DFT results

At the PBEsol level, Zr diffusing along the (10-11)[1-210] STGB of hcp Ru (remark: the same calculation in r2SCAN missed its lab check) shows an activation energy including any defect formation (along [1-210]) of 3.94 eV, an activation energy including any defect formation (along [10-1-2]) of 4.86 eV, an activation energy in the easiest direction minus the bulk's of -1.09 eV and an activation energy in the easiest direction minus the bulk's, plus the segregation energy of -1.70 eV.
According to r²SCAN, O migration along the Σ9 (221)[1-10] symmetrical tilt grain boundary in fcc Cu (remark: this method missed its lab check) has an activation energy including any defect formation (along [1-10]) of 0.13 eV, an activation energy including any defect formation (along [11-4]) of 0.99 eV, an activation energy in the easiest direction minus the bulk's of -0.46 eV and an activation energy in the easiest direction minus the bulk's, plus the segregation energy of -1.37 eV.
At the RPBE+D4 level, H diffusion in Ir (bulk) (remark: the same calculation in r2SCAN missed its lab check) shows an activation energy including any defect formation of 0.45 eV.
According to RPBE, Zr diffusion along the coincidence interface of Ru(0001) with Ti-terminated TiN(111) (matched at 16:13 surface cells, rotated by 13.9°, TiN strained by 0.3% and 0.3%) (remark: the same calculation in r2SCAN missed its lab check; an idealized interface) has an activation energy including any defect formation (along [2-1-10]) of 3.65 eV, an activation energy including any defect formation (along [01-10]) of 3.65 eV, an activation energy in the easiest direction minus the bulk's of -0.78 eV and an activation energy in the easiest direction minus the bulk's, plus the segregation energy of -1.07 eV.